With hybrid DFT (HSE06), we obtain for the Te-Zn pair (Te_Si–Zn_Si) in diamond cubic Si (Fd-3m, no. 227) (+1 charge state, S = 1/2, symmetry close to Cs) (remark: probably depends on the cell's size) a sum of Si atomic spin populations of 0.89 electrons, a sum of Te atomic spin populations of 0.00 electrons and a sum of Zn atomic spin populations of 0.11 electrons.